Calculated properties

Task: estimate the r2SCAN ΔSCF result for a Ti atom (bonded to 1 F at 1.92 Å and 5 N at 2.08 to 2.17 Å; bonded to the added F; in the electrode's outer plane) at F on O's site (1.9 Å into the amorphous HfO2 from the electrode's outer plane) in a stack of TiN(001)/amorphous HfO2/TiN(001) with an excess of 5.2 O atoms nm⁻² (remark: atoms' shifts narrowly missed their lab check; one small model of the interface; the stack has a lower, rebuilt form).
Answer: BE(Ti 2p3/2) from the Fermi level after calibration against a single measured line 455.97 eV and Ti 2p BE shift vs. the mean BE inside the defect-free electrode 0.92 eV

Q: What does ωB97X-D3(BJ) give for the gas-phase reaction Hf(CH3O)3Cp + cyclo[OSiH2OSiH2OSiH2] → Hf(OSiH2OSiH2OSiH2OCH3)(CH3O)2Cp (second reactant: a molecular model of a siloxane ring of three Si; surface modeled: silica) (remark: the new group bends back onto the metal, which a surface may not allow; a species has a lower, rearranged form; the bond is only partly broken in the product)?
A: The molar reaction entropy ΔrS at T = 298 K and p = 1 bar is -199.7 J/(mol K) and the ZPE contribution to the enthalpy of reaction is 8.5 kJ mol⁻¹.

Task: estimate the r2SCAN+rVV10 result for the reaction O-[C3H9Si]* + HfCl4 → O-HfCl3* + [C3H9Si]Cl at a full inhibitor layer of (dimethylamino)trimethylsilane (bound by SiMe3(NMe2) + H* → SiC3H9* + C2H7N; 3.9 per nm²), less one molecule per cell, on amorphous Ta2O5 with 4.7 OH per nm² (1.27 nm² cell) (remark: not checked against measurements; one patch of a glass that a learned potential made; the slab has a lower form).
Answer: TS energy relative to separated reactants 1.15 eV, activation energy Ea referenced to the adsorbed state 2.02 eV, reaction energy with the products still adsorbed, referenced to the separated reactants 0.27 eV and overall reaction energy, separated reactants to separated products -0.08 eV

Q: What does r²SCAN give for C at the Cu(111)/Ta2N(0001) coincidence interface (trigonal Ta2N, Ta-terminated) (one solute atom per 0.72 nm², matched at 13:9 surface cells, rotated by 13.9°, Ta2N strained by -1.2% and -1.2%) (remark: this method missed its lab check; an idealized interface, with no sites tried inside the Ta2N; the conductor would break within itself first)?
A: The Rice-Wang ΔW_sep per solute, solute retained on the cleaved Cu surface (< 0 embrittling) is 1.72 eV and the ΔW_sep (solute on the Cu fracture surface) is 0.38 J m⁻².

Q: What does ωB97X-D3(BJ) give for gaseous Al(iBu)2⁻ (singlet, anion of: diisobutylaluminium)?
A: The distance from central Al to ligand C is 2.052 Å and the angle C-Al-C is 96 degrees.

Task: estimate the optB88-vdW//rev-vdW-DF2 result for MoCl5* + B* → MoCl4* + BCl* on Mo(110) (remark: the same calculation in rev-vdW-DF2 missed its lab check; a lower path, on which other bonds change too, may exist; only an estimate, as no saddle converged).
Answer: Ea relative to separately adsorbed reactants 0.68 eV

Q: What does HSE06 on r2SCAN+rVV10 geometries give for gadolinium-doped Al0.75Sc0.25N, rocksalt phase, doping level 2.08% of cation sites (stress-free, one quasi-random Al35Sc12GdN48 cell) (remark: not checked against measurements; 4f levels left out)?
A: The E_VBM − E_VBM(wurtzite), aligned at the anions is 1.29 eV and the conduction band minimum relative to that of the wurtzite phase, anion-aligned is -0.88 eV.

Task: estimate the ωB97M-V/SMD//B3LYP-D4 result for the aqueous cleavage of the Si-N bond of Si(OH)2-NH in the ring Si(OH)2NH(SiH2NH) (a cluster model of silicon nitride) by water (3 further explicit waters, in pure water, associative path) (remark: this method missed its lab check; the change with temperature is unreliable; ωB97M-V's Si-N barriers are far below those from measured etch rates).
Answer: Gibbs free energy barrier at 80 °C (largest rise from the reactants or any preceding minimum) 52.7 kJ mol⁻¹, log10(k_Eyring/s⁻¹) per bond at 80 °C in pure water 5.1, Gibbs free energy barrier at 160 °C (largest rise from the reactants or any preceding minimum) 67.2 kJ mol⁻¹ and log10(k_Eyring/s⁻¹) per bond at 160 °C in pure water 4.8

Task: estimate the ωB97M-V/C-PCM//B3LYP-D4 result for the aqueous cleavage of the Si-N bond of SiF3-NHSi(OH)3 (a cluster model of silicon nitride) by HF with H3O⁺ (3 further explicit waters, etchant at 1 mol/L, its parts already together, associative path) (remark: this method missed its lab check).
Answer: ΔG(INT3, adduct) vs. separated reactants at 25 °C -17.2 kJ mol⁻¹, Gibbs free energy of TS4 (Si–N cleavage and H transfer) relative to the separated reactants at 25 °C 13.9 kJ mol⁻¹ and Gibbs free energy of the product complex relative to the separated reactants at 25 °C -46.9 kJ mol⁻¹

Q: What does CCSD(T)//PBE0-D3(BJ) give for the gas-phase reaction SiF2Cl2 → SiFCl2 + F?
A: The bond dissociation energy at 298 K (as an enthalpy) is 661.2 kJ mol⁻¹.

Task: estimate the r²SCAN result for the Σ29 (423)[11-2] symmetric tilt grain boundary in fcc Ir.
Answer: nearest-neighbor Ir-Ir distance (shortest) 2.51 Å

Task: estimate the transition-state theory on ωB97M-V//PBE0-D3(BJ) with Lindemann falloff result for the gas-phase reaction cyclo[C(CH3)(SiH3)CHCHCHCH] → cyclo[C(CH2)CHCHCHCH] + SiH4 (remark: this method missed its lab check on main-group rates).
Answer: log10 of the rate constant in s⁻¹ at 300 °C in 100 Pa of N2 -14.0

Task: estimate the r²SCAN result for O2 as a molecular interstitial in a low-density model of amorphous InGaZnO4 at 5.53 g/cm³ (charge -2, as a peroxide ion, with O bonded to Zn at 1.97 Å, Zn at 2.08 Å, and O bonded to In at 2.13 Å, Zn at 2.15 Å) (remark: a learned potential made the glass).
Answer: interatomic distance in the O–O bond 1.490 Å, ω_max of the defect (harmonic, host fixed) 834 cm-1 and mean QTAIM charge of those O atoms -0.69 e

Q: What does scalar-relativistic LDA give for an isolated neutral Ar–Cs atom pair (lowest electronic state found, relative to the separate atoms) (remark: not checked against measurements)?
A: The interaction energy ΔE_int at 0.6 Å is 995.5 eV, the interaction energy ΔE_int at 0.7 Å is 604.3 eV, the interaction energy ΔE_int at 0.8 Å is 394.5 eV, the interaction energy ΔE_int at 0.9 Å is 268.4 eV, the interaction energy ΔE_int at 1 Å is 187.4 eV and the interaction energy ΔE_int at 1.1 Å is 131.8 eV.

Q: What does transition-state theory on ωB97M-V//r2SCAN+rVV10 give for the reaction O-H* + MoO2Cl2 → O-MoO2Cl* + HCl at a full inhibitor layer of (diethylamino)trimethylsilane (bound by SiMe3(NEt2) + H* → SiC3H9* + C4H11N; 2.8 per nm²) on amorphous SiO2 film surface with an areal OH density of 4.1/nm² (1.45 nm² cell, gas at 10 Pa) (remark: not checked against measurements; one patch of a glass that a learned potential made; the slab has a lower form; with estimated vibrations)?
A: The log10 of the net rate per site in s⁻¹ at 250 °C, ignoring competing reactions is -7.4, the log10 of the net rate per site in s⁻¹ at 400 °C, ignoring competing reactions is -6.0 and the log10 of the net rate per site in s⁻¹ at 550 °C, ignoring competing reactions is -5.1.

Task: estimate the HSE result for an O vacancy near the interface of HfO2/SiO2 on Si(001) (2.6 Å into the amorphous SiO2 from interface 3, the second interface of SiO2 with HfO2, at a site bonded to 1 Hf + 1 Si) (remark: one site in one model).
Answer: net spin polarization N↑ − N↓ in charge state +1 1 Bohr magnetons, minimum Si-Hf distance across the vacancy (q = +1) 3.86 Å and maximum Hirshfeld spin moment on a single atom (Si), charge state +1 0.54 Bohr magnetons